{"compound": "elemental silicon", "system": "In–vacancy pair (V_Si–In_Si), charge 0, spin 1/2, about C2h symmetry, nucleus: Si with 4 Si at 2.36 to 2.38 Å, 3.93 Å from the atom with the most spin, mean of 2 alike", "method": "r2SCAN on HSE06 geometries", "remark": "sensitive to the k-mesh; the isotropic part lacks core polarization", "isotropic ²⁹Si hyperfine coupling a [MHz]": -12.2, "axial ²⁹Si hyperfine coupling b (A∥ = a + 2b) [MHz]": -1.97}